Calculated properties

r²SCAN gives hexagonal zinc manganese oxide (ZnMn₃O₇) [P6₃, no. 173] (remark: the magnetic order is undecided) a magnetization M of 0.82 μ_B/atom.

r²SCAN predicts that trigonal intermetallic Zn₃GaAl₄ [P3m1, no. 156] has a magnetization M of 0.00 μ_B/atom.